First-principles data

Mg₂Cd₃Te₅ in R3m was studied in r²SCAN, where its direction-averaged hole mass mh (harmonic mean) equals 0.324 mₑ. Within r2SCAN+D3(BJ), C₁₈H₁₆Cl₂N₄Pd in P1̄ (remark: doubtful) is found to have a direction-averaged hole mass mh (harmonic mean) of 6.714 mₑ. Within GGA-PBEsol, GaSc₃In₂N₆ in Pm is found to have a direction-averaged hole mass mh (harmonic mean) of 0.491 mₑ, a Voigt–Reuss–Hill shear modulus of 112.9 GPa, a modulus of elasticity (Hill average) of 283.4 GPa, a ν (Hill average) of 0.255 and a speed of sound (longitudinal, polycrystalline) of 7.392 km s⁻¹. Within HLE17, AgInSe2 in P42/m (-0.5% uniaxial strain along [100]) is found to have a direction-averaged hole mass mh (harmonic mean) of 1.603 mₑ.